DFT results

A bismuth substitutional on gold in Ba2AuS3 in #12 (1-in-5 replacement) was studied in SCAN+rVV10, where its D(E) averaged from about 0.4 eV below to about 0.4 eV above EF equals 0.106 states/eV per atom.

The (11-20) facet of InSbTe2 in #160 (film thickness 4.3 Å) was studied in DFT (PBEsol), where its calculated minimum direct band gap equals 1.074 eV.

The (110) facet of ZrCuGa in #216 (film thickness 8.4 Å) was studied in DFT (PBEsol), where its surface energy equals 2.12 J/m2.

Within MACE-MPA-0 (machine-learned potential), V7Co in I4/mmm is found to have a volume per atom of 13.0 Å3/atom.

Within TM, a selenium substitutional on antimony (site 1 of 3) in GaAl5As3Sb3 in #25 (1-in-6 replacement) (remark: doubtful: it includes the strain energy of another functional's geometry) is found to have a substitution energy E_sub of -0.24 eV.

Within r2SCAN meta-GGA, Ba3LaO4 in #139 is found to have a unit-cell edge length a of 5.418 angstrom, a length of lattice vector c of 10.92 angstrom, a density ρ of 6.370 g/cc, a mean NN distance of 2.603 angstrom and a shortest interatomic distance d_min of 2.413 angstrom.

Within DFT (PBEsol), the (311) surface of Cr in Im-3m (3.8 Å film) (remark: doubtful) is found to have a surface energy of 3.60 J/m2. In experiments on Cr (bcc, Im-3m), the mean surface energy is 2.32 J/m² (value for 0 K).

Within r2SCAN+rVV10, Sb6SeTe8 in C2/m (remark: doubtful: the gap is so narrow that the bands may be inverted) is found to have a hole effective mass mh* harmonically averaged over directions of 0.080 m₀.

Within HSE06 hybrid DFT, an iridium substitutional on rhodium in TiRhAl5 in #123 (1-in-4 replacement) is found to have a D(E) averaged from about 0.4 eV below to about 0.4 eV above EF of 0.291 states/eV per atom.

Ag2GeSTe2 in #8 was studied in r2SCAN meta-GGA, where its calculated largest eigenvalue gap in the neighborhood of the Fermi level equals 0.237 eV and its calculated electronic gap between occupied and empty levels equals 0.237 eV.

An iodine substitutional on sulfur in Ba2Ag2S2Se in #2 (1-in-10 replacement) was studied in r2SCAN meta-GGA, where its unit-cell edge length a equals 4.502 angstrom, its b equals 6.363 angstrom, its length of lattice vector c equals 7.757 angstrom, its average distance from the dopant site to its 2 nearest neighbors equals 3.240 angstrom and its change in cell volume per atom equals 1.919 %.

The (100) facet of Ca2SnS4 in #55 (film thickness 17.6 Å) was studied in r2SCAN+D3(BJ), where its surface energy equals 1.09 J/m2.